Calculated properties

## wurtzite zinc(II) oxide, substitutional copper impurity at the zinc site neighboring a substitutional sodium impurity at the zinc site, charge 0, spin 1, about Cs symmetry, nucleus: Zn with 4 O at 1.95 to 2.03 Å, 3.22 Å from the atom with the most spin, mean of 2 alike
r2SCAN on HSE06 geometries results
⁶⁷Zn quadrupolar coupling constant CQ: 11.8 MHz
integrated spin magnetization in the atom's Voronoi volume: 0.007 electrons

## baddeleyite (zirconium oxide), substitutional carbon impurity at the oxygen site neighboring a substitutional gallium impurity at the zirconium site, charge +2, spin 1/2, on the O site with 3 Zr at a mean 2.09 Å, about C1 symmetry, nucleus: Ga with 1 C at 1.90 Å and 4 O at 1.93 to 2.04 Å, part of the defect, 1.9 Å from the atom with the most spin
DD-PBE0 on HSE06 geometries results
⁶⁹Ga quadrupole coupling constant: -28.7 MHz
integrated spin magnetization in the atom's Voronoi volume: 0.033 electrons

## 1T-hafnium disulphide (P-3m1), interstitial gold
G0W0@r2SCAN + r2SCAN+rVV10 relaxation energies results
remark: a lower state may be missing; spin-orbit coupling matters here, and is left out; less sure for a partly filled d or f shell; a charge may not be stable; not converged with the cell's size; not checked against measurements
(2+/+) double donor level above the valence band: 0.41 eV

## a-InZnO (In:Zn = 1:3), Zn atom (bonded to 4 O; 2.34 Å from the defect) at two interstitial H from a split H2 (charge 0; as one H on metal and a hydroxyl; the metals nearest to either H are Zn at 1.6 Å, Zn at 2.3 Å, Zn at 2.4 Å, Zn at 2.4 Å and Zn at 2.6 Å)
r²SCAN results
remark: such values missed their lab check; a learned potential made the glass
QCC C_Q for Zn-67: 25.7 MHz
quadrupolar asymmetry parameter ηQ: 0.74